First-principles data

With DFT (r2SCAN), we obtain for Cu6 P3 Sr2 in #189 a V<sub>zz</sub>(Sr) of 0.60 ×10²¹ V/m², an EFG asymmetry (Sr) of 0.00, a Sr quadrupolar coupling constant C<sub>Q</sub> (absolute value) of 4.40 MHz, a frequency of the uppermost Sr NQR line of 0.734 MHz, a V<sub>zz</sub>(P) of 1.27 ×10²¹ V/m² and an EFG asymmetry (P) of 0.38.
Calculations on C<sub>16</sub>H<sub>15</sub>NO<sub>4</sub> in #2 with r2SCAN+rVV10 yield a V<sub>zz</sub>(N) of -7.64 ×10²¹ V/m², an EFG asymmetry (N) of 0.08, a N quadrupolar coupling constant C<sub>Q</sub> (absolute value) of 3.78 MHz and a frequency of the uppermost N NQR line of 2.91 MHz.
Calculations on Al2 N2 O3 Si1 Sr1 in #19 with DFT (r2SCAN) yield a V<sub>zz</sub>(Sr) of 4.61 ×10²¹ V/m², an EFG asymmetry (Sr) of 0.69, a Sr quadrupolar coupling constant C<sub>Q</sub> (absolute value) of 34.0 MHz, a frequency of the uppermost Sr NQR line of 5.44 MHz, a V<sub>zz</sub>(Si) of 1.87 ×10²¹ V/m² and an EFG asymmetry (Si) of 0.17.
With DFT (r2SCAN), we obtain for Cu1 Pd6 Ti2 in #69 a V<sub>zz</sub>(Ti) of -0.79 ×10²¹ V/m², an EFG asymmetry (Ti) of 0.02, a Ti quadrupolar coupling constant C<sub>Q</sub> (absolute value) of 4.69 MHz, a frequency of the uppermost Ti NQR line of 1.00 MHz, a V<sub>zz</sub>(Cu) of -2.37 ×10²¹ V/m² and an EFG asymmetry (Cu) of 0.98.